We ran rev-vdW-DF2 on the reaction CH2CN* → CHCN* + H* on Al/Ru-terminated RuAl(110) (remark: this method missed its lab check) and found that its activation energy from the adsorbed reactant is 0.86 eV.
When the elementary step Al(CH3)2Cl* → Al(CH3)2* + Cl* on D0₂₃-type ZrAl3(110) with Al termination is calculated with optB88-vdW//rev-vdW-DF2 (remark: the same calculation in rev-vdW-DF2 missed its lab check), the activation energy from the adsorbed reactant is 0.12 eV and the E_a,app (from the gas-phase reactant) is -1.30 eV.
When the splitting of surface-bound CH3CH(CH3)OH into surface-bound CH3C(CH3)OH and H on the iridium (111) surface already carrying 1.9 cyclopentadienyl ligands per square nanometer (1.61 nm² of surface per periodic cell) is calculated with optB88-vdW//rev-vdW-DF2 (remark: the same calculation in rev-vdW-DF2 missed its lab check on clean surfaces' barriers; the layer has a lower arrangement that the search missed), the activation energy from the adsorbed reactant is 0.86 eV.
We ran r2SCAN+rVV10//rev-vdW-DF2 on the reaction CH3CH2CH2CH2* → CH3CH2CH2CH* + H* on Al/Cu-terminated η2-CuAl(001) (axes b < c < a) (remark: the same calculation in rev-vdW-DF2 missed its lab check; the barrier may be too low, as DFT didn't follow the whole path) and found that its activation energy from the adsorbed reactant is 1.85 eV.
We ran r2SCAN+rVV10//rev-vdW-DF2 on AlH3(N(CH3)3)(a) → AlH3(a) + N(CH3)3(a) over Mo (110) at a Br precoverage of 5.3 per nm² (1.12 nm² of surface per periodic cell) (remark: the same calculation in rev-vdW-DF2 missed its lab check on clean surfaces' barriers; the layer rearranges into a higher form than its reference, and a lower one may exist; it may split as it lands; only an estimate, as no saddle converged) and found that its activation energy from the adsorbed reactant is 1.97 eV.
When the reaction CH3CC* → CH2CC* + H* on Si/Ti-terminated Ti5Si3(0001) is calculated with rev-vdW-DF2 (remark: this method missed its lab check; the program warned about an electronic state), the activation energy from the adsorbed reactant is 1.43 eV.
We ran optB88-vdW//rev-vdW-DF2 on the reaction Al(CH3)2Cl* → Al(CH3)Cl* + CH3* on Al/Ni-terminated NiAl(110) precovered with 2.4 acac per nm² (1.64 nm² cell, acac: acetylacetonate) (remark: the same calculation in rev-vdW-DF2 missed its lab check on clean surfaces' barriers; the saddle has no imaginary mode on a rigid slab) and found that its activation energy from the adsorbed reactant is 0.56 eV and its E_a,app (from the gas-phase reactant) is -0.69 eV.
We ran optB88-vdW//rev-vdW-DF2 on HfF* → Hf* + F* on HfN(100) (Hf/N termination) (remark: the same calculation in rev-vdW-DF2 missed its lab check) and found that its activation energy from the adsorbed reactant is 1.18 eV.
We ran r2SCAN+rVV10//rev-vdW-DF2 on the dissociation of adsorbed SiF4 into adsorbed SiF3 and F on the Cl-covered, Si-terminated NbSi2(10-12) surface (5.2 Cl nm⁻²) (1.53 nm² of surface per periodic cell) (remark: the same calculation in rev-vdW-DF2 missed its lab check on clean surfaces' barriers) and found that its activation energy from the adsorbed reactant is 1.16 eV, its reverse activation barrier from the separately adsorbed products is 1.33 eV, its E_a,app (from the gas-phase reactant) is 0.85 eV and its coverage-induced shift of the transition-state energy from its clean-surface value, both relative to the gas phase is 0.44 eV.
When the reaction Ru(C6H6)(chd)* → Ru(cyclo[CH2CHCHCHCHCH])(C6H6)* + H* on Ru(0001) precovered with 7.5 CO per nm² (1.59 nm² cell, chd: 1,3-cyclohexadiene) is calculated with RPBE//rev-vdW-DF2 (remark: the reactant is unbound in this method, so this means little), the activation energy from the adsorbed reactant is 0.00 eV.
We ran r2SCAN+rVV10//rev-vdW-DF2 on the reaction AlI* → Al* + I* on Al/Cu-terminated θ-CuAl2(101) (remark: the same calculation in rev-vdW-DF2 missed its lab check) and found that its activation energy from the adsorbed reactant is 0.15 eV and its E_a,app (from the gas-phase reactant) is -2.34 eV.
When dissociation of adsorbed CH3CHCHC(CH3)O into CH3CCHC(CH3)O* and H* on Al-terminated Ni2Al3(10-11) is calculated with optB88-vdW//rev-vdW-DF2 (remark: the same calculation in rev-vdW-DF2 missed its lab check), the activation energy from the adsorbed reactant is 1.56 eV and the E_a,app (from the gas-phase reactant) is -1.72 eV.
We ran rev-vdW-DF2 on the reaction Co(EtCp)2* → Co(cyclo[C(CHCH3)CHCHCHCH])(EtCp)* + H* on Si-terminated CoSi2(111) precovered with 4.0 CH3 per nm² (1.49 nm² cell) (remark: this method missed its lab check on clean surfaces' barriers; includes a transfer of charge that depends on the cell, and is probably overstated) and found that its activation energy from the adsorbed reactant is 1.13 eV.
When the reaction Si3H8* → SiH3SiHSiH3* + H* on Co/Si-terminated CoSi(100) precovered with 8.5 Cl per nm² (1.17 nm² cell) is calculated with RPBE//rev-vdW-DF2 (remark: the surface itself rearranges; it may split as it lands; the layer rearranges into a higher form than its reference, and a lower one may exist; the barrier may be too low, as DFT didn't follow the whole path; the reactant is unbound in this method, so this means little), the activation energy from the adsorbed reactant is 2.66 eV.
When the reaction Hf(CH3O)(MeCp)(CH3)* → Hf(CH3O)(CH3)* + (MeCp)* on Si-terminated HfSi(210) (axes b < c < a) is calculated with rev-vdW-DF2 (remark: this method missed its lab check; the barrier may be too low, as DFT didn't follow the whole path; a much lower path may exist), the activation energy from the adsorbed reactant is 1.85 eV.
When the reaction Ti(N(CH3)2)4* → Ti(CH3NCH2)(N(CH3)2)3* + H* on Si-terminated C54-TiSi2(111) precovered with 7.7 CH3 per nm² (1.82 nm² of surface per periodic cell) is calculated with rev-vdW-DF2 (remark: this method missed its lab check on clean surfaces' barriers; the surface itself rearranges), the activation energy from the adsorbed reactant is 1.72 eV and the E_a,app (from the gas-phase reactant) is 1.16 eV.
We ran optB88-vdW//rev-vdW-DF2 on RhF6(ad) → RhF5(ad) + F(ad) on Al/Rh-terminated RhAl(110) precovered with C2H5 at 4.0 × 10¹⁴ cm⁻² (1.01 nm² of surface per periodic cell) (remark: the same calculation in rev-vdW-DF2 missed its lab check on clean surfaces' barriers; the layer rearranges into a higher form than its reference, and a lower one may exist; an adsorbed state may be short-lived; it may split as it lands) and found that its activation energy from the adsorbed reactant is 0.04 eV.
We ran optB88-vdW//rev-vdW-DF2 on the elementary step SiCl4* → SiCl3* + Cl* on the Cl-precovered (5.2 per nm²) Si-terminated NiSi2(111) surface (1.15 nm² of surface per periodic cell) (remark: the same calculation in rev-vdW-DF2 missed its lab check on clean surfaces' barriers) and found that its activation energy from the adsorbed reactant is 1.33 eV, its reverse activation barrier from the separately adsorbed products is 1.53 eV and its E_a,app (from the gas-phase reactant) is 0.62 eV.
When cyclo[CCHCH2CHCCHCH2CH]* → cyclo[CCCH2CHCCHCH2CH]* + H* on Pt(111) is calculated with optB88-vdW//rev-vdW-DF2 (remark: the same calculation in rev-vdW-DF2 missed its lab check), the activation energy from the adsorbed reactant is 1.13 eV.
We ran RPBE//rev-vdW-DF2 on the elementary step *CH2N → *CH2 + *N on tetragonal-phase MoSi2(110) with mixed Mo/Si termination and found that its activation energy from the adsorbed reactant is 1.42 eV.